Simulation summary

La2CoB10 in Pbam / r²SCAN / bulk modulus: 189 GPa
Zr10WSb5 in I422, No. 97 / r²SCAN / bulk modulus: 118 GPa